compound  space group  case  method  c-axis phonon thermal conductivity κph at T = 300 K (Boltzmann transport equation, r²SCAN meta-GGA) [W m-1 K-1]
Cu4TiSe4  P-43m  temperature: 300  DFT-r2SCAN  3.30